DFT results

Compound, Space group, Case, Theory, Result, expt.
Ba5Bi5O13, "C2, #5", -, r2SCAN, net magnetic moment 0.00 μB/atom, -
inverse spinel dimagnesium titanate, "Imma, #74", -, r2SCAN, calculated least direct gap 3.16 eV, -
Tb3Cu4Ge4, "Immm, #71", (114) facet, r2SCAN, surface energy 1.39 J/m2, -
sodium metagermanate, "Cmc21, #36", -, r2SCAN+rVV10, density 3.40 g/cm³; energy above competing phases -52 meV/atom; cohesive energy 4.46 eV/atom, density = 3.31 g/cm³ (orthorhombic)